formula & symmetry & case & method & remark & net magnetization [μB per atom] \\
\hline
CoNiPd4 & Amm2 & on the lattice of IrNiPd4 & r2SCAN & - & 0.71 \\
Co4N & Pm-3m, no. 221 & at 4 gigapascals & LDA & - & 1.20 \\
Mn6CoAl & P4/mmm, no. 123 & - & mBEEF & doubtful & 1.13 \\
Ru2Co8Ni & C2/m & - & PBEsol & - & 0.97 \\